| Crystal | Symmetry | Case | Method | Remark | Result |
|---|---|---|---|---|---|
| gas-phase dissociative ionization e⁻ + GaMe2(SMe) → GaMe2 + SMe⁺ (rearranged) + 2 e⁻ | - | - | r2SCAN-D4//ωB97X-D3(BJ) | not checked against measurements | thermochemical threshold at 0 K 11.47 eV |
| the aqueous cleavage of the Si-H bond of SiH(CH3)2-H (a cluster model of hydrogen-rich SiC or SiCO) by OH⁻ | - | 3 further explicit waters, etchant at 1 mol/L, associative path | PBE0-D3(BJ)/SMD//B3LYP-D4 | this method missed its lab check | G$_{rel}$ of the reactant complex (RC) at 25 °C, with the infinitely separated reactants set to zero 27.6 kJ/mol; ΔG‡(TS1) vs. separated reactants (Si–O formation, 25 °C) 75.5 kJ/mol; Gibbs free energy of the first intermediate (adduct) relative to the separated reactants at 25 °C 71.0 kJ/mol; ΔG of TS2 vs. separated reactants (Si–H cleavage, 25 °C) 77.0 kJ/mol; ΔG(separated reactants → Int2) at 25 °C, with the bond cleaved and a new substituent on the central atom 36.9 kJ/mol; relative Gibbs energy of the post-reaction complex (25 °C, separated reactants as zero) -58.8 kJ/mol |
| gas-phase protolysis Ir(CH2CHCHCH2)Cp + HI → Ir(CH2CHCHCH2)I + CpH | - | - | transition-state theory with Eckart tunneling on r2SCAN-D4//ωB97X-D3(BJ) | the same calculation in ωB97M-V missed its lab check on rates | base-10 logarithm of the limiting high-pressure rate constant k$_{∞}$ in cm³ molecule⁻¹ s⁻¹ at 100 °C -24.9; base-10 logarithm of the limiting high-pressure rate constant k$_{∞}$ in cm³ molecule⁻¹ s⁻¹ at 200 °C -22.5; base-10 logarithm of the limiting high-pressure rate constant k$_{∞}$ in cm³ molecule⁻¹ s⁻¹ at 300 °C -20.9; base-10 logarithm of the limiting high-pressure rate constant k$_{∞}$ in cm³ molecule⁻¹ s⁻¹ at 400 °C -19.8 |
| initially bare Au(100), after adsorbing 17.8 H per nm² | - | reaction H(g) → H(surface), 1.34 nm² cell | rev-vdW-DF2//r2SCAN+rVV10 | r2SCAN+rVV10 missed its lab check; a rebuilt layer, which a real surface needn't reach | coverage-averaged reaction energy, 0 → this coverage -2.19 eV |
| GaF3(01-12) at its fivefold site | - | ligand transfer F* + AlCl(CH3)2 → Cl* + AlF(CH3)2, which hands Cl to a top Ga atom (originally bonded to 5 F; already with 2 Cl in place of as many F), 2.01 nm² cell | r2SCAN+rVV10 | other bonds change too; the ligand ends on another atom | change in zero-point energy from the separated reactants to the separated products -0.01 eV |
| monoclinic HfO$_{2}$ | #14 | complex formed by interstitial Cu and a substitutional Sn impurity at the Hf site, charge 0, spin 1/2, about C1 symmetry, nucleus: O with 1 Cu at 2.03 Å and 3 Hf at 2.12 to 2.18 Å, 2.58 Å from the atom with the most spin | PBEsol on HSE06 geometries | this charge is never the stable one | a$_{iso}$(¹⁷O) -88.9 MHz; A$_{dip}$(¹⁷O) (A∥ = A$_{iso}$ + 2A_dip) -11.9 MHz; quadrupolar coupling constant χ of oxygen-17 -2.53 MHz; Voronoi atomic spin population ρ 0.089 electrons |
| wurtzite-phase Al$_{0.75}$Y$_{0.25}$N(0001) layer between two tungsten (110) contacts held at the same potential | - | thickness 8 cation planes, ordered alloy, minority cation in zigzag chains, electrode bcc W strained to match the film, single polar domain | PBEsol on r2SCAN+rVV10 geometries | the same calculation in r2SCAN+rVV10 missed its lab check; the electrode is strained by up to 5.4%; an interface reacted; includes any change in the interface's bonding | switching-induced shift of the electron injection barrier (P away from minus toward the electrode) -0.78 eV |
| Ge wet-etch step modeled by Ge-Ge cleavage of the Ge(GeH$_{3}$)(OH)F-GeH$_{3}$ cluster with F⁻(aq) | - | extra explicit waters: 3, etchant: 1 M, mechanism: associative | ωB97M-V/SMD//B3LYP-D4 | this method missed its lab check | G$_{rel}$ of the reactant complex (RC) at 25 °C, with the infinitely separated reactants set to zero 26.2 kJ/mol; ΔG‡(TS1) vs. separated reactants (Ge–F formation, 25 °C) 26.4 kJ/mol; Gibbs free energy of the first intermediate (adduct) relative to the separated reactants at 25 °C 15.7 kJ/mol; Gibbs energy of the second transition state relative to the separated reactants (Ge-O forms and Ge-Ge breaks, 25 °C) 120.9 kJ/mol; ΔG(separated reactants → Int2) at 25 °C, with the bond cleaved and a new substituent on the central atom 106.6 kJ/mol; free energy of the H-transfer transition state TS3 relative to the isolated reactants at 25 °C 116.0 kJ/mol |
| diffusion of the interstitial Cu along the Σ3 (111)[1-10] symmetric tilt grain boundary in rock-salt TiN | - | - | DFT (PBEsol) | not checked against measurements | diffusion barrier along [1$\bar{1}$0] 0.74 eV; diffusion barrier along [11$\bar{2}$] 0.74 eV; lowest-direction migration energy relative to bulk -0.53 eV; migration barrier in the easiest direction minus the bulk's, plus the segregation energy -0.64 eV |
| amorphous 1:1:4 indium-gallium-zinc oxide | - | Zn atom (bonded to 4 O; 3.49 Å from the defect) at an O vacancy holding one H (charge +1; as H on metal; the missing O was bonded to 2 Ga and 2 Zn; nearest metals Ga at 1.8 Å, Ga at 1.9 Å, Zn at 2.5 Å, Zn at 2.7 Å and Zn at 3.3 Å) | r2SCAN meta-GGA | such values missed their lab check; a learned potential made the glass; includes a lasting rearrangement of the glass | nuclear quadrupole coupling constant C_Q of ⁶⁷Zn 14.0 MHz; η (EFG) 0.30 |
| amorphous 3:2:1 indium-gallium-zinc oxide | - | O atom (bonded to 1 In, 1 Ga and 1 Zn at 1.91 to 2.09 Å), non-defective cell, melt-quench realization 5 | r2SCAN meta-GGA | such values missed their lab check; a learned potential made the glass | ¹⁷O C_Q 3.57 MHz; η (EFG) 0.71 |
| indium gallium oxide (amorphous, 2 In per 1 Ga) | - | O atom (bonded to 2 In and 1 Ga; 3.89 Å from the defect) at an O vacancy (charge 0; the missing O was bonded to 1 In and 2 Ga; nearest metals Ga at 1.7 Å, Ga at 2.0 Å, In at 2.4 Å, In at 2.9 Å and Ga at 3.7 Å) | r2SCAN meta-GGA | not checked against measurements; a learned potential made the glass; it may ionize in a larger cell; with the core hole its sign may differ | initial-state O 1s core-level binding energy shift relative to the O average in the defect-free film -0.20 eV; change in the atom's initial-state O 1s binding energy on introducing the defect 0.01 eV |
| titanium-doped Hf$_{0.25}$Zr$_{0.75}$O$_{2}$, monoclinic P21/c polymorph, 3.12% cation-site doping | - | zero external stress, random alloy modelled by one Zr$_{24}$Hf$_{7}$TiO$_{64}$ SQS | DFT-LDA | not checked against measurements | shortest pseudocubic lattice parameter 5.067 Å; intermediate pseudocubic lattice parameter 5.163 Å; long-axis lattice parameter of the pseudocubic cell 5.228 Å |
| reactant-side complex (gas-phase oxidative addition, RhCl3 + HF → RhHCl3F) | - | multiplicity = 1 | ωB97X-D3(BJ) | - | Hirshfeld group charge Q of the atoms originating from the first reactant -0.09 e |
| Si$_{3}$H$_{8}$(ad) → SiH$_{3}$SiH$_{2}$SiH$_{2}$(ad) + H(ad) on Ni/Si-terminated NiSi(111) precovered with 6.9 × 10¹⁴ Cl atoms/cm² | - | periodic surface cell of 1.16 square nanometres | RPBE//rev-vdW-DF2 | any barrier to entering the layer is left out | apparent activation barrier, referenced to the gas-phase reactant 1.05 eV |
| antipolar orthorhombic (Pbca) Hf0.25Zr0.75O2 with Gd on 12.5% of the cation sites and compensating vacancies on 3.12% of the O sites | - | stress-free, one quasi-random Zr21Hf7Gd4O62 cell | r2SCAN+rVV10 | not checked against measurements | shortest pseudocubic lattice parameter 5.081 Å; intermediate pseudocubic lattice parameter 5.145 Å; long-axis lattice parameter of the pseudocubic cell 5.276 Å |